Simulation summary

We ran r2SCAN+U fit to orders, Monte Carlo on tetragonal lithium iron dioxide [I4̄2d] (transition: Néel) and found that its Néel temperature from energy mapping is 691 K. As measured, LiFeO2 (β (Q_II), tetragonal) has a Néel temperature of 42 K. We ran r2SCAN+U on KTiCl2F2 [Cmmm] and found that its density is 2.53 g/cm3 and its signed distance to the hull of all other phases (positive above) is -14 meV per atom. We ran DFT-r2SCAN on hexagonal vanadium ruthenium phosphide VRuP [P6̄2m] and found that its theoretical Eg is 0.00 eV. When orthorhombic trisilver phosphate [Pmn2₁] is calculated with DFT-r2SCAN, the theoretical lowest direct bandgap is 0.69 eV.